IrNi5 in Amm2, neutral Ni vacancy (site 3 of 5), 36-atom cell, Ni-rich
functional: r2SCAN+rVV10
formation energy E_f: 1.4 eV

As6 Ga8 P1 Sb1 in Pm, neutral P-on-Ga antisite defect (site 7 of 8), 32-atom cell, from the pure elements
functional: PET-OMat-S (machine-learned potential)
formation energy E_f: 2.1 eV

intermetallic TaNb2Rh3 in P4/mmm, neutral Ta-on-Nb antisite defect, 24-atom cell, from the pure elements
functional: SevenNet-0 (machine-learned potential)
formation energy E_f: -0.1 eV

intermetallic Fe4RhPt in F-43m, neutral Fe-on-Rh antisite defect, 24-atom cell, from the pure elements
functional: DFT-r2SCAN
formation energy E_f: 0.7 eV

Y2IrRh3Ge4 in P-4m2, neutral Ir interstitial, 30-atom cell, from the pure elements
functional: r2SCAN-L
remark: doubtful: it includes the strain energy of another functional's geometry
formation energy E_f: 2.3 eV

PtPdAgB in R3m, neutral B vacancy, 28-atom cell, from the pure elements
functional: PET-MAD-S 1.6 (machine-learned potential)
formation energy E_f: 0.2 eV

intermetallic Pt3Cu2Al3 in P4mm, neutral Al monovacancy (next to 4 Al, 4 Cu and 4 Pt), 32-atom cell, from the pure elements
functional: DFT-PBEsol
formation energy E_f: 1.7 eV

As1 La4 S2 Sn1 in P2/m, neutral La monovacancy (next to 1 As, 3 S and 2 Sn), 32-atom cell, from the pure elements
functional: r2SCAN+SOC
formation energy E_f: 4.0 eV

V3PdCu in I4mm, neutral Cu vacancy, 25-atom cell, from the pure elements
functional: DFT-PBEsol
formation energy E_f: 1.3 eV

magnesium palladium arsenide (MgPd2As) in Pnma, neutral Pd-on-Mg antisite defect, 32-atom cell, from the pure elements
functional: DFT-HSE06
remark: doubtful: it includes the strain energy of another functional's geometry
formation energy E_f: 1.2 eV

intermetallic MnCo3Ga2 in Cmmm, neutral Ga-on-Mn antisite defect, 24-atom cell, from the pure elements
functional: DFT-r2SCAN
formation energy E_f: 0.0 eV

C1 N4 V1 Zr4 in P1, neutral N monovacancy (site 4 of 4), 30-atom cell, from the pure elements
functional: DFT-r2SCAN
formation energy E_f: 3.5 eV

SbVO4 in I41md, neutral V vacancy, 24-atom cell, from the pure elements
functional: DFT-PBEsol
formation energy E_f: 4.9 eV

Sr2MnSi2O7 melilite, neutral Mn monovacancy, 48-atom cell, from the pure elements
functional: r2SCAN+rVV10
remark: doubtful: it includes the strain energy of another functional's geometry
formation energy E_f: 4.9 eV

intermetallic Y2Pt4InGa3 in P-4m2, neutral Pt monovacancy (site 3 of 3), 30-atom cell, from the pure elements
functional: DFT (LDA)
remark: doubtful: it includes the strain energy of another functional's geometry
formation energy E_f: 1.9 eV

intermetallic Mg4Pt2PdAg in R-3m, neutral Pd-on-Mg antisite defect (14-fold site), 32-atom cell, from the pure elements
functional: DFT-HSE06
remark: doubtful: it includes the strain energy of another functional's geometry
formation energy E_f: 0.8 eV

YRhGa in Pnma, neutral Ga-on-Rh antisite, 24-atom cell, from the pure elements
functional: DFT-PBEsol
formation energy E_f: 0.6 eV

Bi3 La6 Sb1 Te2 in C2/m, neutral Bi monovacancy (site 2 of 2), 36-atom cell, from the pure elements
functional: DFT-PBEsol
remark: doubtful: it relaxed to a cell whose proportions differ from the given one's by over 8%
formation energy E_f: 3.2 eV

barium tantalum ruthenium oxide (Ba4TaRu3O12) in R-3m, neutral O monovacancy (next to 2 Ru), 40-atom cell, from the pure elements
functional: SevenNet-0 (machine-learned potential)
formation energy E_f: 3.0 eV

intermetallic Zr2FeNi9 in P4/mmm, neutral Ni monovacancy (site 1 of 4), 48-atom cell, from the pure elements
functional: PET-OMat-S (machine-learned potential)
formation energy E_f: 1.9 eV

Mo1 S2 Te2 W1, neutral S monovacancy (next to 2 Mo and 1 W) in a sheet, 36-atom cell, from the pure elements
functional: DFT-HSE06
formation energy E_f: 3.5 eV

sodium lutetium palladium oxide (NaLuPd6O8) in Pm-3, neutral O interstitial, 32-atom cell, from the pure elements
functional: MACE-MPA-0 (machine-learned potential)
formation energy E_f: 2.0 eV

cesium sodium mercury telluride (CsNaHgTe2) in C2/m, neutral Cs monovacancy, 30-atom cell, from the pure elements
functional: SevenNet-0 (machine-learned potential)
formation energy E_f: 2.3 eV

Sr2YRh4Sb3 in P-4m2, neutral Rh vacancy (site 3 of 3), 30-atom cell, from the pure elements
functional: DFT-PBEsol
formation energy E_f: 0.9 eV

Hf3AlC2 MAX phase in P63/mmc, neutral Al vacancy, 36-atom cell, from the pure elements
functional: DFT-PBEsol
formation energy E_f: 3.0 eV

tantalum tin selenide (TaSn2Se6), neutral Se monovacancy (next to 3 Sn) in a sheet, 27-atom cell, from the pure elements
functional: MACE-MPA-0 (machine-learned potential)
formation energy E_f: 0.6 eV

Al7 As3 P2 Sb2 in R3m, neutral Al interstitial, 56-atom cell, from the pure elements
functional: DFT-HSE06
remark: doubtful: it includes the strain energy of another functional's geometry
formation energy E_f: 3.3 eV

ordered Hf0.2Ti0.8C in I4/m, neutral Ti monovacancy, 40-atom cell, from the pure elements
functional: DFT-r2SCAN
formation energy E_f: 9.2 eV

magnesium aluminum oxide (MgAl4O7) in C2/c, neutral Mg interstitial, 48-atom cell, from the pure elements
functional: DFT-HSE06
formation energy E_f: 3.5 eV

intermetallic La3Ni8Au in Cm, neutral La monovacancy (next to 3 Au, 1 La and 12 Ni), 36-atom cell, from the pure elements
functional: r2SCAN+SOC
remark: doubtful: it includes the strain energy of another functional's geometry
formation energy E_f: 1.3 eV

intermetallic Y2Rh3Cu in R-3m, neutral Rh monovacancy, 24-atom cell, from the pure elements
functional: PET-MAD-S 1.6 (machine-learned potential)
formation energy E_f: 2.6 eV

magnesium indium aluminum oxide (Mg2InAl3O8) in C2/m, neutral O monovacancy (next to 1 Al), 28-atom cell, from the pure elements
functional: DFT-HSE06
remark: doubtful: it includes the strain energy of another functional's geometry
formation energy E_f: 5.4 eV